DD-PBE0 on HSE06 geometries run on monoclinic HfO₂ [#14], O–Si complex (Oᵢ–Si(Hf)), charge -1, spin 1/2, about C1 symmetry, nucleus: O with 3 Hf at 2.00 to 2.14 Å and 1 O at 2.26 Å, 3.64 Å from the atom with the most spin (remark: this charge is never the stable one) finished: ¹⁷O Fermi contact term = -5.76 MHz, ¹⁷O anisotropic hfi parameter (A∥ − a)/2 = -5.70 MHz, nuclear quadrupole coupling constant of ¹⁷O = 2.69 MHz, N↑ − N↓ in the atom's Voronoi cell = 0.030 electrons
DD-PBE0 on HSE06 geometries run on alpha-quartz SiO2 [P3221], F on O's site next to interstitial H, charge +1, spin 1/2, about C1 symmetry, nucleus: O with 2 Si at 1.57 to 1.62 Å, 2.25 Å from the atom with the most spin (remark: this charge is never the stable one) finished: ¹⁷O Fermi contact term = -47.9 MHz, ¹⁷O anisotropic hfi parameter (A∥ − a)/2 = -9.41 MHz, nuclear quadrupole coupling constant of ¹⁷O = -5.96 MHz, N↑ − N↓ in the atom's Voronoi cell = 0.050 electrons
PBEsol on HSE06 geometries run on wurtzite ZnO [#186], C substituting for O (C(O)), charge +1, spin 3/2, about C3v symmetry, nucleus: O with 4 Zn at 1.94 to 1.99 Å, 3.22 Å from the atom with the most spin, mean of 3 alike (remark: this charge is never the stable one) finished: ¹⁷O Fermi contact term = -3.79 MHz, ¹⁷O anisotropic hfi parameter (A∥ − a)/2 = -3.09 MHz, nuclear quadrupole coupling constant of ¹⁷O = -0.48 MHz, N↑ − N↓ in the atom's Voronoi cell = 0.052 electrons
r2SCAN on HSE06 geometries run on alpha-Al₂O₃, Fe substituting for Al (Fe(Al)), charge 0, spin 5/2, about C3 symmetry, nucleus: O with 3 Al at 1.84 to 1.97 Å and 1 Fe at 1.92 Å, 1.92 Å from the atom with the most spin, mean of 3 alike (remark: in a test radical the isotropic part was over 25% off the all-electron value) finished: ¹⁷O Fermi contact term = -13.5 MHz, ¹⁷O anisotropic hfi parameter (A∥ − a)/2 = -2.68 MHz